Compound	Space group	Case	Theory	E − E(P63mc, form 1) [meV atom⁻¹]
wurtzite zinc monosulfide	-	initially wurtzite	PBE	1.42
4H-SiC	P63mc	started as P63mc (form 2)	PET-MAD-S 1.6 (machine-learned potential)	1.83